Crystal & Space group & Case & Method & Result \\
\hline
Ga$_{2}$Al$_{2}$NAs$_{3}$ & #8 & - & PBE+D3(BJ) & cell volume per atom 19.8 Å³/atom \\
InGa3Se3S & P3m1 & +1.5% uniaxial strain along [0001] & PBE+D3(BJ) & lattice parameter a 3.789 Å; c-axis length 16.29 Å; theoretical density 4.862 g/cm3; mean NN distance 2.483 Å; shortest Ga–neighbor distance in the first coordination shell 2.450 Å; longest Ga–X distance (X = first-shell neighbor) 2.630 Å \\